Computed values

1. In<sub>3</sub>Pd<sub>2</sub> (space group P4/mbm), (100) face, thickness t = 10.9 Å: GGA-PBEsol theoretical band-gap energy 0.0 eV
2. vanadium(IV) selenide (space group Cmce), 2D sheet, 1-layer: HSE06+D3(BJ) theoretical band-gap energy 0.9 eV
3. AgCu (space group Pmma): HSE theoretical band-gap energy 0.0 eV
4. PdCsBr<sub>3</sub> (space group C2/c), (110) face, thickness t = 12.7 Å: HSE theoretical band-gap energy 2.4 eV
5. AlTaTi, (10-10)-oriented film, with a thickness of about 8 Å: GGA-PBEsol theoretical band-gap energy 0.0 eV
6. MgCaSb<sub>2</sub> (space group Pmmn), (100) face, thickness t = 10.9 Å: vdW-DF-cx theoretical band-gap energy 0.0 eV
7. Pd<sub>2</sub>Pt<sub>4</sub>Nb, (110)-oriented film, slab thickness of about 11 Å, indexed in the ordered cell, Pd atoms nearest the surface replaced with Ni: HSE theoretical band-gap energy 0.0 eV
8. CaPtP (space group P-6m2), (11-20) surface, 16.1 Å film: r²SCAN theoretical band-gap energy 0.0 eV
9. SnZnRhRu (space group F-43m), (110) face, thickness t = 8.7 Å: HSE theoretical band-gap energy 0.0 eV
10. Li3LaAgAu3 (space group Cm): r²SCAN theoretical band-gap energy 0.0 eV
11. InGa4PAs4 (space group Imm2), (010) surface, 8.1 Å film: GGA-PBEsol theoretical band-gap energy 0.8 eV
12. NaGeSb (space group P6<sub>3</sub>mc), (10-10) face, thickness t = 3.5 Å: HSE theoretical band-gap energy 1.0 eV